Computed values

## OH-terminated α-cristobalite SiO2(101) with 4.9 OH nm⁻² as single silanols, reaction O-H* + BCl3 + MeNH2 → O-BCl2* + MeNH2·HCl (first ligand exchange), simulation cell of area 1.63 nm²
HSE06-D3(BJ)//r2SCAN+rVV10 with a CCSD(T) cluster correction results
remark: not checked against measurements
Eco-ads (both molecules, before reaction), negative if bound: -2.31 eV
final-state energy with the by-product desorbed, referenced to the isolated reactants: -1.10 eV
reaction energy ΔEr before product desorption, referenced to the separated reactants: -2.55 eV
ΔE for desorption of the volatile product: 1.45 eV

## β-Si3N4(0001) slab capped with 6.0 NH2/nm² and 6.0 NH/nm², etch step (*N)2(*NH)Si(CH3) + HF(g) + H2O(g) → (*N)2SiF(CH3)···*NH2 + H2O(g) (HF adding across the Si-N back bond (to *NH), with H2O as the proton's relay), in-plane cell area of 1.50 nm²
HSE06-D3(BJ)//r2SCAN+rVV10 with a CCSD(T) cluster correction results
remark: not checked against measurements; a proton is already shared or passed in the adsorbed state
simultaneous adsorption energy of both reactant molecules (below zero when bound): -1.11 eV